Calculated properties

AuAg4Al in Cmmm, #65, (010) surface, 18.8 Å thick by MS0 (remark: doubtful: it includes the strain energy of another functional's geometry) -> surface energy per unit area 1.05 J/m2
Cd5Se2Te3 in Imm2, (100) surface, 9.0 Å film by vdW-DF2 (remark: doubtful: it includes the strain energy of another functional's geometry) -> surface energy per unit area 0.28 J/m2
BaGeP2 in I-42d, (110) surface, 5.1 Å film by PET-OMAD-S (machine-learned potential) -> surface energy per unit area 0.50 J/m2
Ag7Cu2 in P-3m1, (10-10) surface, 9.8 Å film by SevenNet-l3i5 (machine-learned potential) -> surface energy per unit area 0.79 J/m2
MoNi2 in P6/mmm, #191, (10-11) surface, 10.2 Å thick by PET-OMat-S (machine-learned potential) -> surface energy per unit area 2.51 J/m2
CaCuBi in P6_3mc, #186, (10-10) surface, 15.9 Å thick by PBEsol -> surface energy per unit area 1.01 J/m2
KPdH in Cmcm, #63, (100) surface, 10.9 Å thick by HISS+SOC (remark: doubtful: it includes the strain energy of another functional's geometry) -> surface energy per unit area 0.31 J/m2
CeCo2Ge2 in I4/mmm, #139, (100) surface, 4.0 Å thick by PBEsol -> surface energy per unit area 1.37 J/m2
PtNiGe2 in P2_1/m, #11, (010) surface, 3.6 Å thick by PBEsol -> surface energy per unit area 1.19 J/m2
TiAu2 in I4/mmm, #139, (101) surface, 6.3 Å thick by vdW-DF2 (remark: doubtful: it includes the strain energy of another functional's geometry) -> surface energy per unit area 1.38 J/m2
SrCu in R-3m, #166, (11-20) surface, 8.5 Å thick by LDA (remark: doubtful: it includes the strain energy of another functional's geometry) -> surface energy per unit area 0.71 J/m2
GdPtSi in I41md, (110) surface, 7.2 Å film by HSE06 (remark: doubtful: it includes the strain energy of another functional's geometry) -> surface energy per unit area 1.36 J/m2
BaIrCu in C2/m, (100) surface, 15.9 Å film by rVV10 (remark: doubtful: it includes the strain energy of another functional's geometry) -> surface energy per unit area 0.71 J/m2
B19 WIr in Pmma, (110) surface, 8.2 Å film by r2SCAN -> surface energy per unit area 3.50 J/m2
Au3InSbBi in P21/m, (010) surface, 4.1 Å film by PET-OMAD-S (machine-learned potential) -> surface energy per unit area 0.46 J/m2
Ta5Rh4Pt in P4/mmm, #123, (110) surface, 6.0 Å thick by HSE06 (remark: doubtful: it includes the strain energy of another functional's geometry) -> surface energy per unit area 2.81 J/m2
TiFe2Al in Fm-3m, #225, (110) surface, 8.1 Å thick by PBEsol -> surface energy per unit area 2.72 J/m2
Ca2CdAs2 in Cmc21, (110) surface, 12.4 Å film by r2SCAN -> surface energy per unit area 1.00 J/m2
CuBiO3 in Pnma, (100) surface, 6.6 Å film by HISS (remark: doubtful: it includes the strain energy of another functional's geometry) -> surface energy per unit area 0.32 J/m2
layered antiperovskite Na4OI2, (100) surface, 11.6 Å thick by MACE-MPA-0 (machine-learned potential) -> surface energy per unit area 0.25 J/m2
NiCu4 in I4/mmm, #139, (101) surface, 9.9 Å thick by r2SCAN+rVV10 (remark: doubtful: it includes the strain energy of another functional's geometry) -> surface energy per unit area 2.34 J/m2
HfInSe2 in R3m, (11-20) surface, 3.6 Å film by LDA -> surface energy per unit area 0.68 J/m2
Pu in Fddd, (010) surface, 6.9 Å film by MS-B86bl (remark: doubtful: it includes the strain energy of another functional's geometry) -> surface energy per unit area 2.31 J/m2
BaIr in R-3m, #166, (11-20) surface, 6.5 Å thick by LDA (remark: doubtful: it includes the strain energy of another functional's geometry) -> surface energy per unit area 1.04 J/m2
Y2HfN3 in P-3m1, #164, (11-20) surface, 10.0 Å thick by SevenNet-l3i5 (machine-learned potential) -> surface energy per unit area 1.72 J/m2
Sc3GeS2 in Immm, (001) surface, 11.2 Å film by r2SCAN -> surface energy per unit area 1.14 J/m2
Ti6Ta2Mo in P-3, (0001) surface, 5.6 Å film by PBEsol -> surface energy per unit area 2.32 J/m2
MgMnPd6 in I4mm, #107, (100) surface, 9.7 Å thick by PBEsol -> surface energy per unit area 1.81 J/m2
CaRuRhC2 in I-4m2, (100) surface, 14.8 Å film by SOGGA (remark: doubtful: it includes the strain energy of another functional's geometry) -> surface energy per unit area 1.71 J/m2
Sc5GeS4 in I4/m, #87, (001) surface, 10.4 Å thick by optB86b-vdW (remark: doubtful: it includes the strain energy of another functional's geometry) -> surface energy per unit area 0.84 J/m2
Ba2SrFeO6 in I4/m, #87, (100) surface, 8.8 Å thick by PBEsol -> surface energy per unit area 0.97 J/m2
LiNbWO6 in P-42_1m, #113, (100) surface, 7.0 Å thick by PBEsol -> surface energy per unit area 0.88 J/m2